| Compound | Symmetry | Case | Functional | Volume per atom [A^3/atom] |
|---|---|---|---|---|
| CoPtNi3Al3 | Amm2 | - | hybrid DFT (HSE06) | 11.9 |
| In3GaP4 | R-3m | at 6 GPa | DFT-PBEsol | 18.2 |